[r2SCAN] VTlH (space group I4/mmm, no. 139): density = 9.13 g/cm³, energy above competing phases = 311 meV/atom, cohesive energy = 2.91 eV/atom, states at Fermi level = 0.43 per eV per atom
[r2SCAN] Mg2ScCr3O6(CO3)2 (space group P1): density = 3.83 g/cm³, energy above competing phases = 71 meV/atom, cohesive energy = 5.79 eV/atom
[r2SCAN] Er2MoO5 (space group P4/m, no. 83): density = 8.30 g/cm³, energy above competing phases = 27 meV/atom
[r2SCAN] Ba2Mg3O5 (space group C2/m, no. 12): density = 5.09 g/cm³, energy above competing phases = 82 meV/atom, cohesive energy = 5.15 eV/atom